Simulation summary

| formula | symmetry | case | functional | uniaxial stress, positive in tension [GPa] |
|---|---|---|---|---|
| TiSn3S5Se3 | P3m1 | +2.4% uniaxial strain along [1-100] | PBE+D3(BJ) | 2.521 |